First-principles data

PtAuAg2 in #160 was studied in MACE-MPA-0 (machine-learned potential), where its formation energy equals -0.01 eV/atom.
Within PBEsol+SOC, Nb6AlSb in #200 (1 + 1 superlattice) is found to have a theoretical band gap of 0.00 eV.